According to RPBE, the 1/2[1 -1 1](3 1 0) antiphase boundary in CsCl-type RhAl (remark: not checked against measurements) has an E<sub>APB</sub> of 1.700 J/m2.

At the DFT-r2SCAN level, the Si-rich antiphase boundary on (0 0 1) with displacement vector 1/3[0 0 1] in C11b MoSi2 (remark: not checked against measurements) shows an anti-phase boundary energy with μ_Si set to that of elemental silicon of 3.570 J/m2.

According to DFT-r2SCAN, the a fault with a vector of about [0 -0.15 0.33], which began as the W-rich antiphase boundary on (0 0 1) with displacement vector 1/3[0 0 1] in C11b WSi2 (remark: not checked against measurements; it slid to another displacement vector as it relaxed) has an anti-phase boundary energy with μ_Si set to that of elemental silicon of 2.411 J/m2.

According to RPBE, the antiphase boundary on (1 1 1) with displacement vector 1/2[1 -1 0] in L12 Al3Lu (remark: not checked against measurements) has an E<sub>APB</sub> of 0.519 J/m2.